interstitial O atom in the vicinity of the a-HfO2/a-Al2O3 interface, 1.5 Å into the amorphous Al2O3 from interface 1, bonded to 2 O at charge +2, bonded to 2 Al + 1 Hf at charge -2 by HSE06 (remark: one site in one model; shallow levels aren't counted) => stable charge with the Fermi level at the VBM of amorphous HfO2 2 e, stable charge with the Fermi level at the CBM of amorphous HfO2 -2 e